Calculated properties

amorphous InGaZnO4, O atom (of a hydroxyl; neighbours Zn at 2.00 Å (which has 4 O), Zn at 2.15 Å (4 O), In at 2.18 Å (6 O); H at 0.979 Å; 0.98 Å from the defect) at interstitial H (charge +1; as a hydroxyl; nearest metals Zn at 2.5 Å, Zn at 2.5 Å, In at 2.6 Å, Zn at 2.7 Å and Ga at 3.1 Å) by r²SCAN with a full core hole (remark: such values missed their lab check; a learned potential made the glass; includes a lasting rearrangement of the glass) → O K-edge onset energy relative to that of the same atom in the defect-free cell 1.52 eV, O K-edge XAS centroid shift vs. the same atom in the defect-free structure 0.93 eV
atomic Cl adsorbed on α-cristobalite SiO2(101) with 2.4 OSiMe3 and 2.4 OH per nm², coverage 0.61 per nm², reacted: on 1 Si, CH3 came loose from the slab, and in the surface 1 Si-C bond opened by r²SCAN+rVV10 (remark: not checked against measurements; one of several forms of this termination; other products may be lower) → energy change on reactive adsorption of the gas-phase molecule (negative if exothermic) -1.46 eV